DFT results

| crystal | space group | system | theory | result |
|---|---|---|---|---|
| Hf4MoWSi4 | No. 83 | - | DFT (r2SCAN) | transverse speed of sound in a polycrystal 3.311 km/s; elastic Debye temperature 428.5 K |
| Mg2AuAg | No. 225 | - | hybrid DFT (HSE06) | density of states within about 0.4 eV of the Fermi level 0.238 states/eV per atom |
| MoReS4 | No. 7 | - | r2SCAN+D3(BJ) | calculated band gap 0.0 eV |
| Ni8Au3 | No. 12 | - | DFT (PBEsol) | volume 12 Å³/atom |
| Ti5AlPb2 | No. 140 | (101) face, 9.3 Å film | WC | calculated band gap 0.0 eV |
| TaMo3Ge4Si4 | No. 6 | Vac_Si⁰ (next to 2 Ge, 2 Mo, 2 Si and 2 Ta), 24-atom cell | TM | density of states within about 0.4 eV of the Fermi level 0.408 states/eV per atom |
| SrAl2As2 | No. 194 | Vac_Al⁰, 40-atom cell, from the pure elements | SevenNet-0+D3(BJ) (machine-learned potential) | defect formation energy 1.4 eV |
| HfRhCuAl | No. 216 | - | optPBE-vdW | density of states within about 0.2 eV of the Fermi level 0.595 states/eV per atom; mean Fermi velocity 4.162 10⁵ m/s |
| Sc3ZnO | No. 221 | Vac_O⁰, 40-atom cell | DFT (PBEsol) | density of states within about 0.4 eV of the Fermi level 0.582 states/eV per atom |
| YCu2O4 | No. 15 | Cd_Cu, 1 in 8 | HSE12s | net spin moment of the cell 3 μB; largest spin moment on one atom 0.787 μB |
| Ti5Sn3 | P63/mcm | As substituting for Sn, 1 in 12 | DFT (PBEsol) | substitution energy -1.3 eV |
| Ag2TeO3 | No. 14 | (001) face, 10.8 Å film | DFT (PBEsol) | ionization energy 4.8 eV |